DFT results

| compound | symmetry | theory | birefringence within the layers |
|---|---|---|---|
| GaTeCl | Cmc21 | derived from perturbation theory for the dielectric response (r²SCAN) | 0.206 |